DFT results

Formula	Space group	Method	Result
Tl5BrCl4	R-3m	r2SCAN+rVV10	band center ε_3p − E_VBM of occupied Cl states -2.37 eV
rhombohedral rubidium lithium thallium bromide (RbLi2TlBr6)	R3	r2SCAN+rVV10	band center ε_4p − E_VBM of occupied Br states -1.19 eV
orthorhombic Ba2InSbTe5	Pnma	r2SCAN+rVV10	band center ε_5s − E_VBM of occupied Sb states -8.47 eV; Sb 5p orbital occupancy per atom 2.7; Te 5s orbital occupancy per atom 1.8; band center ε_5s − E_VBM of occupied Te states -10.41 eV; Te 5p orbital occupancy per atom 4.8; band center ε_5p − E_VBM of occupied Te states -1.82 eV
monoclinic Cs2SiTeSeS	C2/m	r2SCAN+rVV10	band center ε_5p − E_VBM of occupied Te states -0.96 eV; Se 4p orbital occupancy per atom 4.9; band center ε_4p − E_VBM of occupied Se states -1.55 eV; S 3p orbital occupancy per atom 4.7; band center ε_3p − E_VBM of occupied S states -3.26 eV
triclinic potassium silver cerium chloride (K2AgCeCl8)	P-1	r2SCAN+rVV10	band center ε_4f − E_VBM of occupied Ce states -1.71 eV; Cl 3p orbital occupancy per atom 5.4; band center ε_3p − E_VBM of occupied Cl states -1.94 eV
K2Ba2USe6	C2/m	r2SCAN+rVV10	band center ε_5f − E_VBM of occupied U states -0.96 eV; Se 4p orbital occupancy per atom 4.8; band center ε_4p − E_VBM of occupied Se states -1.34 eV
orthorhombic cesium magnesium plutonium telluride (CsMgPuTe3)	Cmcm	r2SCAN+rVV10	band center ε_5s − E_VBM of occupied Te states -10.59 eV; Te 5p orbital occupancy per atom 4.8; band center ε_5p − E_VBM of occupied Te states -2.07 eV
Al2SbSe4	P4/nnc	r2SCAN+rVV10	band center ε_4p − E_VBM of occupied Se states -2.35 eV